Computed values

- Pb2SbNbO6 (Amm2), +1% biaxial strain in the (010) plane: DFT (PBE) volume 19.6 Å³/atom
- GeSiO4 (I41md, no. 109), +1% biaxial strain parallel to (001): rigid-ion Morse (force field) volume 9.0 Å³/atom
- WTi (P21/m, no. 11), +1% biaxial strain parallel to (001): r2SCAN meta-GGA (remark: without LO-TO splitting) highest zone-center phonon frequency 268 cm-1
- ZrHfC2 (Imma, no. 74): DFT (PBEsol) volume 12.5 Å³/atom